At the harmonic transition-state theory on r²SCAN+rVV10//rev-vdW-DF2 level, the reaction Ru(CH2CHCHCH2)(PhEt)* → Ru(PhEt)* + CH2CHCHCH2* on Ru(0001) precovered with 7.5 H per nm² (1.59 nm² cell, PhEt: ethylbenzene) (remark: the same calculation in rev-vdW-DF2 missed its lab check on clean surfaces' barriers; a bond is so stretched that an adsorbate may be little more than its pieces; the barrier may be far too high, as the path may not begin at the reactant's lowest pose; DFT didn't follow the whole path; may be too fast, as any rise to the separated fragments isn't counted) shows a log10 k_fwd (s⁻¹) at 200 °C of 0.9, a log10 k_fwd (s⁻¹) at 300 °C of 2.9 and a log10 k_fwd (s⁻¹) at 400 °C of 4.3.
According to harmonic transition-state theory on r²SCAN+rVV10//rev-vdW-DF2, the reaction CH2CHNCH* → CHCHNCH* + H* on Al-terminated NiAl(100) (remark: the same calculation in rev-vdW-DF2 missed its lab check on barriers) has a log10 k_fwd (s⁻¹) at 200 °C of 6.1, a log10 k_fwd (s⁻¹) at 300 °C of 7.3, a log10 k_fwd (s⁻¹) at 400 °C of 8.2 and a lg(k_rev/s⁻¹) at 300 °C, site-normalised, unit coverages of 2.9.
At the harmonic transition-state theory on RPBE//rev-vdW-DF2 level, Si2H6* → SiH3SiH2* + H* on Si-terminated TaSi2(10-12) with 11.8 Si/nm² preadsorbed (in-plane cell area 1.53 nm²) (remark: the reactant is unbound in this method, so this means little) shows a log10 k_fwd (s⁻¹) at 200 °C of 5.2, a log10 k_fwd (s⁻¹) at 300 °C of 6.4 and a log10 k_fwd (s⁻¹) at 400 °C of 7.2.
At the harmonic transition-state theory on r²SCAN+rVV10//rev-vdW-DF2 level, the reaction Zr(CH3)* → Zr* + CH3* on Al-terminated D023-ZrAl3(110) (remark: the same calculation in rev-vdW-DF2 missed its lab check on barriers; the saddle has no imaginary mode on a rigid slab) shows a log10 k_fwd (s⁻¹) at 200 °C of 0.4, a log10 k_fwd (s⁻¹) at 300 °C of 2.2, a log10 k_fwd (s⁻¹) at 400 °C of 3.4 and a lg(k_rev/s⁻¹) at 300 °C, site-normalised, unit coverages of 7.2.
At the harmonic transition-state theory on r²SCAN+rVV10//rev-vdW-DF2 level, loss of the acetylacetonate ligand from Al(acac)(CH3)2* giving Al(CH3)2* + acac* on Mo(321) (acac: acetylacetonate) (remark: the same calculation in rev-vdW-DF2 missed its lab check on barriers) shows a log10 k_fwd (s⁻¹) at 200 °C of 12.2, a log10 k_fwd (s⁻¹) at 300 °C of 12.3, a log10 k_fwd (s⁻¹) at 400 °C of 12.4 and a lg(k_rev/s⁻¹) at 300 °C, site-normalised, unit coverages of 11.0.
At the harmonic transition-state theory on rev-vdW-DF2 level, MoO2Cl2* → MoOCl2* + O* over Si-terminated tetragonal MoSi2(112) in the presence of 4.0 N(CH3)2 per nm² (in-plane cell area 1.24 nm²) (remark: this method missed its lab check on clean surfaces' barriers; the surface itself rearranges; it may split as it lands; may be too fast, as any rise to the separated fragments isn't counted) shows a log10 k_fwd (s⁻¹) at 200 °C of 10.1, a log10 k_fwd (s⁻¹) at 300 °C of 10.6 and a log10 k_fwd (s⁻¹) at 400 °C of 11.0.
According to harmonic transition-state theory on optB88-vdW//rev-vdW-DF2, the reaction Al(Me-amd)I* → Al(Me-amd)* + I* on Al/Cu-terminated θ-CuAl2(101) (Me-amd: N,N'-dimethylacetamidinate) (remark: the same calculation in rev-vdW-DF2 missed its lab check on barriers) has a log10 k_fwd (s⁻¹) at 200 °C of 11.2, a log10 k_fwd (s⁻¹) at 300 °C of 11.7, a log10 k_fwd (s⁻¹) at 400 °C of 12.1 and a lg(k_rev/s⁻¹) at 300 °C, site-normalised, unit coverages of 12.4.
At the harmonic transition-state theory on optB88-vdW//rev-vdW-DF2 level, the reaction Rh(EtCp)(cod)* → Rh(EtCp)* + cod* on Rh(111) precovered with 5.7 NH per nm² (1.57 nm² cell, cod: 1,5-cyclooctadiene) (remark: the same calculation in rev-vdW-DF2 missed its lab check on clean surfaces' barriers; the barrier may be too high, as the path starts above the reactants' lowest state; DFT didn't follow the whole path; may be too fast, as any rise to the separated fragments isn't counted) shows a log10 k_fwd (s⁻¹) at 200 °C of -13.1, a log10 k_fwd (s⁻¹) at 300 °C of -8.4, a log10 k_fwd (s⁻¹) at 400 °C of -5.2 and a base-10 logarithm of the reaction probability per incident gas molecule at 300 °C, if not blocked by the layer of -16.3.
According to harmonic transition-state theory on RPBE//rev-vdW-DF2, CH3NC(CH3)NCH2(ads) → CH3NC(CH3)NCH(ads) + H(ads) on CoSi2(110) with mixed Co/Si termination has a log10 k_fwd (s⁻¹) at 200 °C of 3.7, a log10 k_fwd (s⁻¹) at 300 °C of 5.4, a log10 k_fwd (s⁻¹) at 400 °C of 6.6, a lg(k_rev/s⁻¹) at 300 °C, site-normalised, unit coverages of 10.7 and a log10 of the probability of reaction per surface impingement from the gas at 300 °C of 0.0.
At the harmonic transition-state theory on rev-vdW-DF2 level, the reaction Ir(EtCp)(CO)2* + O* → Ir(cyclo[C(CHCH3)CHCHCHCH])(CO)2* + OH* on Ir(111) precovered with 7.4 O per nm² (in-plane cell area 1.61 nm²) (remark: this method missed its lab check on clean surfaces' barriers; may be too fast, as any rise to the separated fragments isn't counted) shows a 200 °C forward rate constant per site at unit coverages, log10(k/s⁻¹) of 1.7, a 300 °C forward rate constant per site at unit coverages, log10(k/s⁻¹) of 3.7 and a 400 °C forward rate constant per site at unit coverages, log10(k/s⁻¹) of 5.0.
According to harmonic transition-state theory on RPBE//rev-vdW-DF2, the reaction AlCl3* → AlCl2* + Cl* on Al-terminated RuAl(100) precovered with 1.9 tmm per nm² (1.07 nm² cell, tmm: trimethylenemethane) (remark: the saddle has no imaginary mode on a rigid slab; the saddle is mainly another motion than the bond's breaking; may be too fast, as any rise to the separated fragments isn't counted) has a log10 k_fwd (s⁻¹) at 200 °C of -0.5, a log10 k_fwd (s⁻¹) at 300 °C of 1.8, a log10 k_fwd (s⁻¹) at 400 °C of 3.4 and a base-10 logarithm of the reaction probability per incident gas molecule at 300 °C, if not blocked by the layer of -4.4.
According to harmonic transition-state theory on RPBE//rev-vdW-DF2, the reaction Ti(N(CH3)2)3(Cp)* → Ti(cyclo[CCHCHCHCH])(N(CH3)2)3* + H* on Si-terminated C54-TiSi2(111) precovered with 13.2 H per nm² (1.82 nm² cell) (remark: the surface itself rearranges; the layer rearranges into a lower form than its reference; the layer has a lower arrangement that the search missed; counts from the reactant's rearranged layer; the top may be too high, as its layer is in a higher form than the reactant's; the search may have missed a lower arrangement of the layer; may include a further rebuilding of the surface; may be too fast, as any rise to the separated fragments isn't counted; the reactant is unbound in this method, so this means little) has a log10 k_fwd (s⁻¹) at 200 °C of -15.5, a log10 k_fwd (s⁻¹) at 300 °C of -11.1 and a log10 k_fwd (s⁻¹) at 400 °C of -8.0.
At the harmonic transition-state theory on rev-vdW-DF2 level, the reaction ZrCp2Cl2* + Si* → ZrCp2Cl* + SiCl* on Si-terminated ZrSi2(021) (axes c < a < b) (remark: this method missed its lab check on barriers; the barrier may be far too high, as the path may not begin at the reactant's lowest pose) shows a 200 °C forward rate constant per site at unit coverages, log10(k/s⁻¹) of 4.3, a 300 °C forward rate constant per site at unit coverages, log10(k/s⁻¹) of 5.7, a 400 °C forward rate constant per site at unit coverages, log10(k/s⁻¹) of 6.7 and a lg(k_rev/s⁻¹) at 300 °C, site-normalised, unit coverages of 5.7.
According to harmonic transition-state theory on r²SCAN+rVV10//rev-vdW-DF2, the reaction MoO2Br2* → MoO2Br* + Br* on Si-terminated Mo3Si(110) precovered with 14.8 H per nm² (1.35 nm² cell) (remark: the same calculation in rev-vdW-DF2 missed its lab check on clean surfaces' barriers; the layer rearranges into a higher form than its reference, and a lower one may exist; the barrier may be too high, as the path starts above the reactants' lowest state; may be too fast, as any rise to the separated fragments isn't counted) has a log10 k_fwd (s⁻¹) at 200 °C of -2.1, a log10 k_fwd (s⁻¹) at 300 °C of 0.6 and a log10 k_fwd (s⁻¹) at 400 °C of 2.4.
At the harmonic transition-state theory on optB88-vdW//rev-vdW-DF2 level, the reaction H2O* + O* → 2 OH* on Al-terminated Ni2Al3(10-11) (remark: the same calculation in rev-vdW-DF2 missed its lab check on barriers) shows a 200 °C forward rate constant per site at unit coverages, log10(k/s⁻¹) of 10.7, a 300 °C forward rate constant per site at unit coverages, log10(k/s⁻¹) of 10.9, a 400 °C forward rate constant per site at unit coverages, log10(k/s⁻¹) of 11.0 and a lg(k_rev/s⁻¹) at 300 °C, site-normalised, unit coverages of 4.7.